DFT results

1. MgO (space group Fm-3m), Cu on Mg's site, charge +1, spin 1, about Oh symmetry, nucleus: Mg with 6 O at 2.07 to 2.21 Å, 4.24 Å from the atom with the most spin, mean of 6 alike: r2SCAN on HSE06 geometries ²⁵Mg quadrupolar coupling constant CQ 4.49 MHz, spin density integrated over the atom's Voronoi cell 0.006 electrons